DFT results

r2SCAN+rVV10 gives the etch step *ReCl2 + *Cl → ReCl3(g) (the Re is an adatom, and takes Cl from the terrace) on Re(0001) with 3.8 Cl per nm² on its terrace (1.05 nm² cell) (remark: the saddle covers only part of the step; the saddle may be that of another motion) a Re-Cl distance at the transition state (a bond that the reaction forms) of 4.04 Å, a Re-Cl distance at the transition state (a bond that the reaction breaks, shortest of 3) of 2.46 Å, a Re-Cl distance at the transition state (a bond that the reaction breaks, longest of 3) of 3.56 Å and a lower bound on the transition state's imaginary frequency of 64 cm-1.